Simulation summary

| formula | symmetry | method | result |
|---|---|---|---|
| C20H17N3O3 | P1, No. 1 | r2SCAN+rVV10 | C24 1.4 GPa; C25 -1.2 GPa; C26 2.5 GPa; C34 1.5 GPa; C35 -0.6 GPa; C36 3.1 GPa |
| RbSeF6 | R-3m | r2SCAN shifted to the HSE06 gap | ordinary index no at 589 nm (E ⊥ c) 1.29; real part of the refractive index for E ∥ c at 589 nm 1.12 |
| NiPt12O16 | P-1, No. 2 | r2SCAN+U | PDOS(EF) of nickel 3d orbitals per eV per atom of Ni 0.007; PDOS(EF) of platinum 5d orbitals per eV per atom of Pt 0.44; PDOS(EF) of oxygen 2p orbitals per eV per atom of O 0.23 |
| Nb2PdGa | P4/mmm, No. 123 | r2SCAN | ρλ product along the least favorable axis 13.6 ×10⁻¹⁶ Ω m² |